When MgNi5AsP (C2/c) is calculated with HSE06 hybrid DFT, the electronic DOS in a window of about ±0.4 eV centered on the Fermi energy is 0.381 states/eV per atom and the mixing enthalpy with respect to Immm MgNi5P2 and Immm MgNi5As2 is 5.463 meV atom⁻¹.
When Ag substituting for Pt in PtNi3CuAl3 (P4mm) (1 in 4) is calculated with r2SCAN meta-GGA, the electronic DOS in a window of about ±0.4 eV centered on the Fermi energy is 0.400 states/eV per atom.
We ran HSE06 hybrid DFT on Ir2RhNiAl4 (P4mm) and found that its electronic DOS in a window of about ±0.4 eV centered on the Fermi energy is 0.234 states/eV per atom.
When the neutral silicon vacancy (site 1 of 2) in ordered PtGe0.5Si0.5 (Pmc21) (32 atoms per supercell) is calculated with HISS, the electronic DOS in a window of about ±0.4 eV centered on the Fermi energy is 0.187 states/eV per atom.
We ran r2SCAN meta-GGA on La2Rh3Ge (R-3m) and found that its electronic DOS in a window of about ±0.4 eV centered on the Fermi energy is 0.494 states/eV per atom.
We ran r²SCAN+SOC on germanium substituting for silicon (site 2 of 3) in β′-Mg9Si5 (1 out of 10) and found that its electronic DOS in a window of about ±0.4 eV centered on the Fermi energy is 0.066 states/eV per atom.
We ran r²SCAN+rVV10 on Mo substituting for Zr in Ba2ScZrO6 (Fm-3m) (1 in 4) (remark: doubtful) and found that its electronic DOS in a window of about ±0.4 eV centered on the Fermi energy is 0.512 states/eV per atom.
When indium substituting for tin (site 1 of 4) in SrY2Sn9 (P4/mmm) (1 out of 18) is calculated with rev-vdW-DF2, the electronic DOS in a window of about ±0.4 eV centered on the Fermi energy is 0.460 states/eV per atom.
When WNi6Ga (P4/mmm) is calculated with DFT (PBEsol), the electronic DOS in a window of about ±0.4 eV centered on the Fermi energy is 0.729 states/eV per atom.
We ran r2SCAN meta-GGA on the neutral vanadium vacancy in Hf2NbVN4 (Cm) (32 atoms per supercell) and found that its electronic DOS in a window of about ±0.4 eV centered on the Fermi energy is 0.246 states/eV per atom.
We ran BLYP on phosphorus substituting for tellurium in La2BiTe (R-3m) (1 out of 7) and found that its electronic DOS in a window of about ±0.4 eV centered on the Fermi energy is 0.493 states/eV per atom.
When RuSn2 (I4/mcm) is calculated with r²SCAN+rVV10, the electronic DOS in a window of about ±0.4 eV centered on the Fermi energy is 0.611 states/eV per atom.
When antimony substituting for lead in Ba3ScPb2O9 (P-3m1) (1 out of 4) is calculated with AM05, the electronic DOS in a window of about ±0.4 eV centered on the Fermi energy is 0.559 states/eV per atom.
When lead substituting for silver in Ca2IrAgC (P4/mmm) (1 out of 6) is calculated with HSE06 hybrid DFT, the electronic DOS in a window of about ±0.4 eV centered on the Fermi energy is 0.289 states/eV per atom.
We ran DFT-LDA on Ge2Si3C3 (Pm) and found that its electronic DOS in a window of about ±0.4 eV centered on the Fermi energy is 0.172 states/eV per atom.
When gold substituting for copper (next to 8 Al and 4 Pt) in Pt3Cu2Al3 (P4mm) (1 out of 8) is calculated with r2SCAN meta-GGA, the electronic DOS in a window of about ±0.4 eV centered on the Fermi energy is 0.343 states/eV per atom.
When the neutral titanium vacancy (next to 2 C and 4 N) in Ti3NbC2N2 (Cmmm) (32 atoms per supercell) is calculated with vdW-DF3-opt1, the electronic DOS in a window of about ±0.4 eV centered on the Fermi energy is 0.303 states/eV per atom.
When GdPdCd (P-62m) is calculated with PBEsol+SOC, the electronic DOS in a window of about ±0.4 eV centered on the Fermi energy is 1.109 states/eV per atom, the largest single-site spin moment (m_max) is 6.782 μ_B and the magnitude of the largest atomic orbital magnetic moment is 0.081 μ_B.
We ran r2SCAN meta-GGA on selenium substituting for tellurium (next to 6 Te) in PbTe3 (P4/nmm) (1 out of 24) and found that its electronic DOS in a window of about ±0.4 eV centered on the Fermi energy is 0.410 states/eV per atom.
We ran r2SCAN meta-GGA on CaAu2In (Fm-3m) and found that its electronic DOS in a window of about ±0.4 eV centered on the Fermi energy is 0.346 states/eV per atom.
We ran r²SCAN+SOC on Ti4AgIn3 (I4/mmm) and found that its electronic DOS in a window of about ±0.4 eV centered on the Fermi energy is 0.955 states/eV per atom.
We ran r²SCAN+D3(BJ)-ATM on Hf5SnSb2 (C2/c) and found that its electronic DOS in a window of about ±0.4 eV centered on the Fermi energy is 0.649 states/eV per atom.
We ran HSE06 hybrid DFT on zinc substituting for gallium (5-fold site) in Sr2Pd4AuGa3 (P-4m2) (6.67% Zn doping) and found that its electronic DOS in a window of about ±0.4 eV centered on the Fermi energy is 0.362 states/eV per atom.
When CoMg3Zn5 (P-62m) is calculated with DFT (PBEsol), the electronic DOS in a window of about ±0.4 eV centered on the Fermi energy is 0.506 states/eV per atom and the mixing enthalpy with respect to P-62m CoZn8 and P-62m CoMg8 is -86.46 meV atom⁻¹.